{"formula": "tetragonal IrCaGe₃", "sg": "I4mm, #107", "xc": "PET-OMat-S (machine-learned potential)", "bulk elastic modulus [GPa]": 87}
{"formula": "tetragonal Ni₂PtMnN", "sg": "P4/mmm, #123", "xc": "MACE-MPA-0 (machine-learned potential)", "bulk elastic modulus [GPa]": 201}
{"formula": "orthorhombic CuMgCsSe₂", "sg": "Cmme, #67", "xc": "HLE16", "ε∞ (isotropic average)": 3.513, "long-wavelength index of refraction (isotropic average)": 1.874}
{"formula": "monoclinic ZnHg₃S₃Se", "sg": "Pm, #6", "xc": "Stillinger-Weber (force field)", "mean atomic volume [Å^3/atom]": 24}
{"formula": "rhombohedral Ge₃Bi₂S₆", "sg": "R3m, #160", "xc": "DFT (LDA)", "theoretical energy band gap [eV]": 0.0}
{"formula": "rhombohedral Be₄HgS₂Te₃", "sg": "R3m, #160", "xc": "DFT-PBEsol", "DOS within ~0.2 eV of EF [states/eV per atom]": 0.112}
{"formula": "cubic OsYNaH₆", "sg": "F4̄3m, #216", "xc": "DFT-PBEsol", "VRH Poisson's ratio": 0.234, "speed of sound (longitudinal, polycrystalline) [km/s]": 4.759, "vt (polycrystal) [km/s]": 2.804, "ΘD (elastic) [K]": 437.9}
{"formula": "tetragonal Sr₃SiO₅", "sg": "I4/mcm, #140", "xc": "DFT (LDA)", "remark": "doubtful: it includes the strain energy of another functional's geometry", "heat of formation [eV/atom]": -3.4}
{"formula": "hexagonal GaPdHf", "sg": "P6̄m2, #187", "xc": "DFT-PBEsol", "C33 [GPa]": 155.9, "C44 [GPa]": 57.11, "maximum zone-centre phonon frequency ω_max of the modelled cell [cm⁻¹]": 238.3, "VRH Poisson's ratio": 0.323, "speed of sound (longitudinal, polycrystalline) [km/s]": 4.383, "vt (polycrystal) [km/s]": 2.241}
{"formula": "tetragonal Mo₅TiSi₄", "sg": "P4/mmm, #123", "xc": "HSEsol", "mean atomic volume [Å^3/atom]": 14}
{"formula": "SrHOI", "sg": "P63mc", "case": "-1% biaxial strain in the (0001) plane", "xc": "DFT (r2SCAN)", "lowest zone-center optical phonon frequency (negative if imaginary) [cm⁻¹]": 30.25, "ε∞ (isotropic average)": 3.288, "long-wavelength index of refraction (isotropic average)": 1.813, "ne − no": -0.007}
{"formula": "tetragonal NiPdSi₂", "sg": "P4/mmm, #123", "case": "fixed PdNiGa₂ cell", "xc": "DFT (r2SCAN)", "basal-plane ρλ [10⁻¹⁶ Ω m²]": 9.376, "ρλ figure of merit for c-axis transport [10⁻¹⁶ Ω m²]": 10.25}
{"formula": "TiCoSi", "sg": "P4/nmm", "case": "at 10 GPa", "xc": "BEEF-vdW", "mean atomic volume [Å^3/atom]": 13}
{"formula": "Y2Fe4Si3Ge", "sg": "Amm2", "xc": "DFT-PBEsol", "D_calc [g cm⁻³]": 6.301, "average distance from each atom to its closest neighbor [Å]": 2.402, "lattice constant a [Å]": 5.556, "b lattice parameter [Å]": 5.555, "cell length c [Å]": 9.531, "average distance between Ge and its 5 nearest neighbours [Å]": 2.357}
{"formula": "Cs2TlVSe4", "sg": "I-42m", "xc": "DFT-PBEsol", "G_Hill [GPa]": 4.38, "polycrystalline Young's modulus (Hill) [GPa]": 12.14, "VRH Poisson's ratio": 0.385}
{"formula": "MgZn5Te6", "sg": "P3m1", "case": "+1.6% biaxial strain in the (10-10) plane, other dimensions held", "xc": "DFT (r2SCAN)", "average distance from each atom to its closest neighbor [Å]": 2.686, "minimum first-shell coordination distance d_min of Zn [Å]": 2.676, "distance from Zn to its farthest first-shell neighbor [Å]": 2.696}